Simulation summary

Crystal, Space group, Functional, Result
V₅Ga₃, I4/mcm, r²SCAN, "electrons per atom (filled shells, V 3d) 3.9; band centre from the Fermi level (filled shells, V 3d) -1.45 eV; electrons per atom (filled shells, Ga 4s) 1.2; band centre from the Fermi level (filled shells, Ga 4s) -6.99 eV; electrons per atom (filled shells, Ga 4p) 2.6; band centre from the Fermi level (filled shells, Ga 4p) -2.82 eV"
Ba₅Ir₂O₉, P321, r2SCAN with spin–orbit coupling, r2SCAN gap with the coupling 0.57 eV
PI3, P63, r2SCAN+rVV10, mean Bader basin volume (P) 20.6 Å³; mean Bader basin volume (I) 45.7 Å³
Ba₂CrN₃, Cmce, r²SCAN, mean Bader charge (Ba) 1.40 e; mean Bader charge (Cr) 1.67 e; mean Bader charge (N) -1.49 e
PbSn₂I₆, R-3m, r2SCAN+rVV10, calculated least direct gap with spin-orbit coupling 1.55 eV
Sr₂TiTaO₆, P-1, r2SCAN+U, electron effective mass 0.74 m_e
Y4Mg3Au10, Cmce, r²SCAN, calculated band gap with spin-orbit coupling 0.00 eV
NiB₂S₄O₁₆, C2/c, r2SCAN+U, "electrons per atom (filled shells, Ni 3d) 8.1; band centre from the valence band top (filled shells, Ni 3d) -2.22 eV; electrons per atom (filled shells, B 2p) 1.1; band centre from the valence band top (filled shells, B 2p) -7.94 eV; electrons per atom (filled shells, S 3p) 1.3; band centre from the valence band top (filled shells, S 3p) -6.67 eV"
Mg2Fe3P, R-3m, r²SCAN, largest spin moment within a sphere 2.42 μB
FrRb₅F₆, C2/m, HSE, calculated band gap 7.19 eV
ZrTaMnFe, F-43m, r²SCAN, mean Bader charge (Zr) 1.36 e; mean Bader charge (Ta) 0.56 e; mean Bader charge (Mn) -0.86 e; mean Bader charge (Fe) -1.06 e
zinc hexafluorogermanate, P-31c, r²SCAN, hole mass (in the ab plane) 15 m_e; hole mass (along c) 7.0 m_e
YScNi2, P4/mmm, r²SCAN, plasma frequency 5.80 eV; rms Fermi velocity 5.79 ×10⁵ m/s; resistivity times mean free path 8.61 ×10⁻¹⁶ Ω m²; lowest plasma frequency 5.77 eV; highest plasma frequency 5.81 eV; resistivity times mean free path along best axis 8.54 ×10⁻¹⁶ Ω m²
NiCo₃O₈, R-3m, r2SCAN+U+rVV10, energy above hull 189 meV/atom; density 5.10 g/cm³
Cr₃(P₂O₇)₂, P-1, r2SCAN+U, elastic constant (C44) 81.7 GPa; elastic constant (C55) 63.6 GPa; elastic constant (C66) 81.2 GPa; elastic constant (C14) -3.7 GPa; elastic constant (C15) 4.3 GPa; elastic constant (C16) -12.3 GPa
CaYBi, I4/mmm, r2SCAN+rVV10, "sizes of spin moments (with spin-orbit coupling, Y) 0.42 μB; net spin moment (with spin-orbit coupling) 0.73 μB per formula unit"